{"compound": "HfNaI5", "space_group": "C2/m", "method": "r2SCAN", "total magnetic moment per atom [μ_B/atom]": 0.00}